Computed values

Crystal & Symmetry & Case & Theory & Remark & Result \\
\hline
SrPd$_{3}$Cu$_{2}$ & P6/mmm, No. 191 & - & r²SCAN+rVV10 & - & bulk modulus 120 GPa \\
Th$_{2}$Zr$_{3}$Ge$_{4}$ & Pnma, No. 62 & - & DFT (r2SCAN) & - & formation energy -0.94 eV/atom \\
CoCu & R$\bar{3}$m, No. 166 & - & DFT (r2SCAN) & - & bulk modulus 189 GPa \\
Mg$_{3}$Pt$_{5}$ & Cmmm, No. 65 & (110) facet & DFT (r2SCAN) & - & surface energy 1.73 J/m2 \\
HgCd$_{7}$Te$_{8}$ & F$\bar{4}$3m, No. 216 & - & hybrid DFT (HSE06) & - & calculated band gap 1.27 eV \\
Ce3GeTe2 & C2/m & (10-1) surface & DFT (r2SCAN) & on (10−1), N next to Ce, H to Ce and Ge & barrier to splitting gaseous NH3 in r2SCAN 0.00 eV; barrier to splitting adsorbed NH3 in r2SCAN 0.98 eV; transition-state energy for splitting NH3 in r2SCAN 0.002 eV; energy of NH3's fragments side by side in r2SCAN -0.65 eV \\
C2Te2F6 & P21/c & - & hybrid DFT (HSE06) & - & calculated least direct gap 3.45 eV; calculated band gap with spin-orbit coupling 3.41 eV \\
Na$_{2}$MnO$_{2}$ & C2/c, No. 15 & (100) facet & DFT (r2SCAN) & - & adsorption energy of whole H2O in r2SCAN -0.98 eV \\